{"compound": "Tl4SrBaS4", "space_group": "P2/m, #10", "method": "N12", "remark": "doubtful: it includes the strain energy of another functional's geometry", "formation energy [eV atom⁻¹]": -0.94}
{"compound": "BiPbCdSb", "space_group": "I212121, #24", "method": "LDA", "remark": "doubtful: it includes the strain energy of another functional's geometry", "formation energy [eV atom⁻¹]": 0.21}
{"compound": "TlPd2Pt", "space_group": "P4/mmm, #123", "method": "optB88-vdW", "formation energy [eV atom⁻¹]": -0.10}
{"compound": "Ag2AsOF5", "space_group": "Imm2", "method": "SevenNet-0+D3(BJ) (machine-learned potential)", "formation energy [eV atom⁻¹]": -1.42}
{"compound": "Y2Ag2Cd3", "space_group": "C2/m", "method": "PET-OMat-S (machine-learned potential)", "formation energy [eV atom⁻¹]": -0.31}
{"compound": "TiWCSi", "space_group": "R3m", "method": "SOGGA11", "formation energy [eV atom⁻¹]": -0.46}
{"compound": "ZrIrGa5", "space_group": "P4/mmm", "method": "LDA", "remark": "doubtful: it includes the strain energy of another functional's geometry", "formation energy [eV atom⁻¹]": -0.50}
{"compound": "Al2PtNi5", "space_group": "I4/mmm, #139", "method": "SCAN+rVV10", "remark": "doubtful: it includes the strain energy of another functional's geometry", "formation energy [eV atom⁻¹]": -0.59}
{"compound": "Ni2CoTa3Si3", "space_group": "P3m1, #156", "method": "r²SCAN", "formation energy [eV atom⁻¹]": -0.20}
{"compound": "Ag2BaSiS3Se", "space_group": "Cmm2, #35", "method": "vdW-DF-C09", "remark": "doubtful: it includes the strain energy of another functional's geometry", "formation energy [eV atom⁻¹]": -1.00}
{"compound": "Al3TiTa4", "space_group": "Fmmm, #69", "method": "optB88-vdW", "remark": "doubtful: it includes the strain energy of another functional's geometry", "formation energy [eV atom⁻¹]": -0.15}
{"compound": "InHg2AgSe4", "space_group": "Ama2, #40", "method": "GGA-PBEsol", "formation energy [eV atom⁻¹]": -0.28}